Sb6STe8 in C2/m, sheet, 2 layers by LDA -> electron affinity χ 4.40 eV